| compound | case | theory | ¹⁴N nuclear quadrupole coupling constant [MHz] | site spin magnetisation (Voronoi-cell integration) [electrons] |
|---|---|---|---|---|
| w-aluminum nitride | defect pair of substitutional Be on the Al site and substitutional Ti on the Al site, charge +1, spin 1/2, about Cs symmetry, nucleus: N with 4 Al at 1.89 Å, 2.89 Å from the atom with the most spin | r²SCAN on HSE06 geometries | 0.26 | 0.050 |